DFT results

Pb<sub>3</sub>MgS<sub>4</sub> (R-3m)
functional: GGA-PBEsol
remark: doubtful: the gap is so narrow that the bands may be inverted
m<sub>e</sub>*: 0.26 mₑ

CrPS<sub>4</sub> (chromium thiophosphate) (C2/m), -2.25% biaxial strain in the (001) plane, other dimensions held
functional: DFT-LDA
remark: doubtful: the gap is so narrow that the bands may be inverted
m<sub>e</sub>*: 1.50 mₑ

ScGa<sub>2</sub>AlO<sub>6</sub> (Cm)
functional: GGA-PBE
m<sub>e</sub>*: 0.34 mₑ

ZnCdP<sub>2</sub>S<sub>6</sub>, 2D sheet, -2% biaxial strain in its plane
functional: GGA-PBE
m<sub>e</sub>*: 0.27 mₑ